MgVO3 (space group Cmcm, #63) was studied in MACE-MPA-0 (machine-learned potential), where its Voigt–Reuss–Hill shear modulus equals 33.29 GPa, its E_VRH equals 90.06 GPa, its νH equals 0.353, its polycrystalline longitudinal elastic wave velocity vl equals 7.222 km s⁻¹, its shear sound speed (polycrystalline) equals 3.446 km s⁻¹ and its Debye temperature from elastic constants equals 472.1 K.
Pd4Co3Sn2 (space group C2/m) was studied in DFT-r2SCAN, where its magnetic moment equals 0.6 μ_B/atom.
Within r2SCAN-L, Hf2Te3SeCl4 (space group Cm) (on the lattice of Hf2Te3SCl4) is found to have a calculated Eg (direct) of 0.814 eV.
Within DFT-PBEsol, InAlPAs (space group Pmm2, #25) (remark: without LO-TO splitting) is found to have a highest phonon wavenumber at q = 0 (without LO–TO splitting) of 399 cm^-1.
Within DFT-HSE06, HfMn2Sb2 (space group I4/mmm) is found to have a lowest Γ-point phonon frequency excluding acoustic modes (imaginary reported as negative) of 60.96 cm^-1.
In the lab, Eu (Im-3m) shows a bulk modulus of 8.3 GPa. Eu (space group P63/mmc, #194) was studied in DFT-PBEsol, where its B0 equals 16 GPa.
K5AgO2Se (space group P4/mmm) (on the lattice of K5AgO2Po) was studied in PET-MAD-S 1.6 (machine-learned potential), where its B0 equals 19 GPa.
Within DFT-PBEsol, Ba5YO6 (space group C2/m) is found to have an E_f of -2.7 eV atom⁻¹.
Within DFT-PBEsol, Rb2K2ZnBi2 (space group R-3m, #166) is found to have a B0 of 12 GPa.
FeRu4CoAl6 (space group Amm2, #38) was studied in DFT-PBEsol (remark: not the ground state), where its magnetic moment equals 0.2 μ_B/atom.
Pb2Zn2SSe3 (space group R3m, #160) (with the lattice vectors of Pb2Cd2SSe3) was studied in SG4, where its calculated Eg (direct) equals 1.179 eV.
scheelite-type SmAsO4 ((001)-plane biaxial strain: +1.6%, cell clamped out of plane) was studied in DFT-HSE06, where its maximum spin magnetic moment on a single atom equals 4.886 μ_B.